{"compound": "Mg3PbF8", "space_group": "#221", "method": "BLYP", "formation energy per atom [eV per atom]": -3.13}
{"compound": "Hf4Zr2NbN7", "space_group": "#12", "method": "MACE-MPA-0 (machine-learned potential)", "formation energy per atom [eV per atom]": -1.70}
{"compound": "GeSiO4", "space_group": "#4", "method": "r2SCAN", "remark": "doubtful: it includes the strain energy of another functional's geometry", "formation energy per atom [eV per atom]": -2.40}
{"compound": "SiO2", "space_group": "Ima2", "method": "PBEsol", "formation energy per atom [eV per atom]": -2.88, "experiment": "SiO2 (α): formation enthalpy -910.86 kJ/mol (298 K)"}
{"compound": "Ag3In", "space_group": "#164", "method": "rVV10", "remark": "doubtful: it includes the strain energy of another functional's geometry", "formation energy per atom [eV per atom]": 0.08}
{"compound": "NaScZn4P4", "space_group": "#10", "method": "PET-OMat-S (machine-learned potential)", "formation energy per atom [eV per atom]": -0.54}
{"compound": "Nb2Ni3Si", "space_group": "#194", "method": "PBE", "formation energy per atom [eV per atom]": -0.46}
{"compound": "BiSbSe3", "space_group": "#160", "method": "MACE-MPA-0+D3(BJ) (machine-learned potential)", "formation energy per atom [eV per atom]": -0.38}